crystal & symmetry & system & functional & result \\
\hline
CsRb3Tl2Ag2Te4 & Pm & - & r2SCAN+SOC & ΔH_f -0.75 eV per atom \\
orthorhombic magnesium tantalum nitride Mg3TaN3 & Cmcm & -2% (100) biaxial strain & MACE-MPA-0 (machine-learned potential) & lowest zone-center optical phonon frequency (negative if imaginary) 37.31 cm^-1 \\